Calculated properties

TM predicts that the Pd$_8$Si$_2$S(110) surface in C2/m (d$_{slab}$ = 11.5 Å) has a DOS within ~0.2 eV of E$_F$ of 0.476 states/eV per atom.
r²SCAN predicts that the In$_3$Pd$_4$Hf(100) surface in I4/mmm (d$_{slab}$ = 4.6 Å) (remark: doubtful) has a DOS within ~0.2 eV of E$_F$ of 0.416 states/eV per atom.
GGA-PBEsol predicts that the (100) surface of BaEu2NiO5 in Immm (3.8 Å film) has a DOS within ~0.2 eV of E$_F$ of 1.571 states/eV per atom, a spin polarization ratio near the Fermi energy of 100 % and a maximum site-projected spin moment of 6.260 Bohr magnetons.
HSE06 predicts that the (110) surface of TaPt in P4/mmm (13.8 Å film) has a DOS within ~0.2 eV of E$_F$ of 0.578 states/eV per atom.